Simulation summary

a Si dangling bond (backed by two Si and one Ge) near the interface of HfO2/SiO2 on Si0.5Ge0.5(001) strained to Si, 0.6 Å into the Si0.5Ge0.5 from interface 4, the lower (001) face of Si0.5Ge0.5 against SiO2, total charge 0, reaction: Si• + H2 → Si-H + H | HISS (remark: one path at one site in one model; the released atom ends up bonded, not free; more than one step, with one saddle converged; the same calculation in HSE06 missed its lab check) | forward reaction barrier 1.07 eV
rutile TiO2 with 1 La for Ti and 1 Ta for Ti in 16 formula units, lowest arrangement found, stress-free, space group P1, the ideal rutile cell's axes a ≤ b | PBEsol on r2SCAN+rVV10 geometries (remark: this method missed its lab check; the rutile cell is partly reconstructed; the rutile cell can't hold a distortion that may lower it) | electronic dielectric constant along a 6.67 | high-frequency dielectric constant along b 6.75 | optical dielectric constant along the c axis 7.88